Computed values

With r²SCAN+rVV10, we obtain for Zr2Sb2S7 (Imm2) an average partial charge on zirconium by Bader partitioning of 2.12 e, an average partial charge on antimony by Bader partitioning of 1.22 e and an average partial charge on sulfur by Bader partitioning of -0.95 e.
Calculations on Y3PdIn3Ge2 (P-62m) with r2SCAN yield an imaginary part of the interband dielectric function at 0.5 eV of 30, an imaginary part of the interband dielectric function at 0.75 eV of 16, an imaginary part of the interband dielectric function at 1 eV of 21, an imaginary part of the interband dielectric function at 1.25 eV of 26, an imaginary part of the interband dielectric function at 1.5 eV of 27 and an imaginary part of the interband dielectric function at 2 eV of 21.